First-principles data

GGA-PBEsol gives Al2 Nb1 Pt1 (space group P4/mmm) (uniaxially strained by -0.75% along [001]) a density of states within about 0.2 eV of the Fermi level of 0.440 states/eV per atom, a mean Fermi velocity of 4.433 10⁵ m/s, an energy relative to the unstrained cell of 0.123 meV/atom and a uniaxial stress, positive in tension of -0.428 GPa.

LDA (VWN) gives Cu3 O1 (space group P6322) (lattice fixed to that of Cu3N) a density of states within about 0.2 eV of the Fermi level of 0.194 states/eV per atom.

HSEsol gives Al2 Zr1 (space group P6/mmm) (uniaxial ε_[1-100] = -4.5%, ε⊥ = 0) a density of states within about 0.2 eV of the Fermi level of 0.277 states/eV per atom, a mean Fermi velocity of 8.414 10⁵ m/s, an energy relative to the unstrained cell of 28.63 meV/atom and a uniaxial stress, positive in tension of -12.39 GPa.

OFR2 predicts that Ti4AuAsC2 (space group P-6m2) has a density of states within about 0.2 eV of the Fermi level of 0.707 states/eV per atom.